Calculated properties

r²SCAN+rVV10 run on monoclinic Cs₂Zn₁₀P₃Br₁₃ (space group #8) finished: D_calc = 4.29 g/cm³, energy relative to competing phases = 4 meV atom⁻¹, cohesive energy Ec = 2.71 eV/atom
r²SCAN run on CaAgAsO4 (space group Cmcm) finished: D_calc = 4.91 g/cm³, energy relative to competing phases = -5 meV atom⁻¹, cohesive energy Ec = 4.58 eV/atom
r²SCAN run on orthorhombic HfZrCu (space group #46) finished: D_calc = 9.87 g/cm³, cohesive energy Ec = 5.41 eV/atom, N(EF) = 1.228 per eV per atom
r²SCAN run on tetragonal AcNiGe₂Si (space group #107) finished: D_calc = 7.98 g/cm³, energy relative to competing phases = 32 meV atom⁻¹, cohesive energy Ec = 4.70 eV/atom, N(EF) = 0.22 per eV per atom
r²SCAN+rVV10 run on tetragonal germanium diphosphide (GeP₂) (space group #121) finished: D_calc = 3.34 g/cm³, energy relative to competing phases = 23 meV atom⁻¹, cohesive energy Ec = 3.71 eV/atom
PBE run on cubic TiRuBe₂ (space group #225) finished: D_calc = 6.05 g/cm³, energy relative to competing phases = 166 meV atom⁻¹, cohesive energy Ec = 5.16 eV/atom, N(EF) = 0.74 per eV per atom
r²SCAN run on tetragonal PdAuAl (space group #123) finished: D_calc = 11.91 g/cm³, energy relative to competing phases = 77 meV atom⁻¹, cohesive energy Ec = 4.24 eV/atom, N(EF) = 0.26 per eV per atom
r²SCAN+rVV10 run on RuAsP (space group Pmn21) finished: D_calc = 7.35 g/cm³, energy relative to competing phases = 6 meV atom⁻¹, cohesive energy Ec = 5.01 eV/atom; vs experimental value: RuAsP (loellingite, Pnnm): density 7.41 g/cm³ (298 K)
r²SCAN run on orthorhombic dipotassium oxalate (K₂C₂O₄) (space group #65) finished: D_calc = 2.38 g/cm³, cohesive energy Ec = 5.21 eV/atom
r²SCAN run on trigonal CuAuBi₂ (space group #164) finished: D_calc = 11.99 g/cm³, energy relative to competing phases = 72 meV atom⁻¹, N(EF) = 0.41 per eV per atom
r²SCAN run on Li2YCu2Si2 (space group R-3m) finished: D_calc = 4.17 g/cm³, energy relative to competing phases = 17 meV atom⁻¹, cohesive energy Ec = 3.95 eV/atom, N(EF) = 0.24 per eV per atom
r²SCAN+D4 run on tetragonal cuprous mercuric iodide (Cu₂HgI₄) (space group #82) finished: D_calc = 6.04 g/cm³, energy relative to competing phases = 6 meV atom⁻¹; vs experimental value: Cu2HgI4 (cubic (dark brown), F-43m): density 6.102 g/cm³